Within LDA, Co3Ni (space group Pm-3m) is found to have a net moment of 1.36 μB per atom.
Within r2SCAN+D3(BJ), a 2D form of HfZrV₂S₈ (space group No. 12) (1L) is found to have a net moment of 0.17 μB per atom.
Within PBEsol, the (112̄0) Ru₂Co₂NiAl₅ surface (space group No. 166) (4.1 Å thick film) is found to have a net moment of 0.23 μB per atom.
Within HSE06, ScMnSi (space group No. 62) is found to have a net moment of 1.29 μB per atom.
LaPuBr₆ (space group No. 147) was studied in PBEsol+SOC, where its net moment equals 0.58 μB per atom.
Within HSE06+D3, a 2D form of VSe₂ (space group No. 187) (1L) is found to have a net moment of 0.33 μB per atom.
Y₃RhO₇ (space group No. 20) was studied in HSE06, where its net moment equals 0.18 μB per atom.
Within HSE06, the (001) ZrVSe₄ surface (space group No. 4) (13.1 Å thick film) is found to have a net moment of 0.17 μB per atom.
the (110) V₃Fe₂ surface (space group No. 123) (4.1 Å thick film) was studied in PBEsol, where its net moment equals 0.00 μB per atom.
Within r2SCAN, the (001) surface of TmS (space group Fm-3m) (5.5 Å film) is found to have a net moment of 0.68 μB per atom.
Within r2SCAN+rVV10, CrSb₃S₈ (space group No. 166) is found to have a net moment of 0.16 μB per atom.
A slab cut parallel to the (100) plane of Ta₄WC₅ (~14 Å thick ({211} of the parent cubic lattice), outermost Ta replaced by V) was studied in HISS, where its net moment equals 0.12 μB per atom.
Within r2SCAN, the (100) tetragonal CrB surface (4.3 Å thick film) (remark: doubtful) is found to have a net moment of 0.50 μB per atom.
Within PBEsol, the (100) TaCo₂Al₅ surface (space group No. 139) (3.9 Å thick film) is found to have a net moment of 0.15 μB per atom.
the (101̄0) IrNi₅ surface (space group No. 189) (7.5 Å thick film) was studied in HSE03, where its net moment equals 0.91 μB per atom.
Within HSE03, PuBr3-type NdBr₃ is found to have a net moment of 0.75 μB per atom.
Within PBEsol, a slab cut parallel to the (100) plane of Pt₄NiCu₅ (≈13-Å-thick layer, indices in the ordered crystal's lattice basis) is found to have a net moment of 0.12 μB per atom.
Ti₂RuFe₂IrGa₂ (space group No. 115) was studied in PBEsol, where its net moment equals 0.07 μB per atom.
Within HSE12, a sheet of FeCoTe4 (space group P2/m) (2 layers) is found to have a net moment of 0.36 μB per atom.
Within HSEsol, the (112̄0) Ru₂IrCo surface (space group No. 187) (5.3 Å thick film) is found to have a net moment of 1.22 μB per atom.
Within PBEsol, the (001) surface of MnFeB3 (space group Cmcm) (8.8 Å film) is found to have a net moment of 0.63 μB per atom.
the (001) NpB₁₂ surface (space group No. 225) (3.7 Å thick film) was studied in LDA, where its net moment equals 0.28 μB per atom.
The (100) surface of Mn4GaAl (space group Cmmm) (3.9 Å film) was studied in r2SCAN, where its net moment equals 2.35 μB per atom.
beta-BiFeO3 (space group Pnma) was studied in r2SCAN (remark: not the ground state), where its net moment equals 1.00 μB per atom. When BiFeO3 (perovskite) is measured, the saturation moment per atom is 0.01 μB (in a saturating field, 5 K, weak ferromagnetism of canted antiferromagnet, epitaxial film, SQUID magnetometry).
MoVPt₂Se₈ (space group No. 3) was studied in MN15-L (remark: doubtful), where its net moment equals 0.07 μB per atom.
FeCoPt₆Cu₈ (space group No. 2) was studied in HISS, where its net moment equals 0.36 μB per atom.
the (001) FeIr₂ surface (space group No. 12) (12.1 Å thick film) was studied in HSE12s (remark: not the ground state), where its net moment equals 1.39 μB per atom.
Within PBEsol, the (110) MgCoAs surface (space group No. 62) (5.0 Å thick film) is found to have a net moment of 0.18 μB per atom.
Within WC, Ti3Mo (space group Fm-3m) is found to have a net moment of 0.35 μB per atom.
Within r2SCAN, the (110) VMn₂Zn surface (space group No. 123) (4.1 Å thick film) (remark: doubtful) is found to have a net moment of 1.21 μB per atom.
Within r2SCAN+rVV10, RuCo₂Ag (space group No. 156) is found to have a net moment of 0.86 μB per atom.
A slab cut parallel to the (110) plane of Co₂Pt₂NiAl (ca. 8 Å thick, outermost aluminum exchanged for copper) was studied in r2SCAN, where its net moment equals 0.78 μB per atom.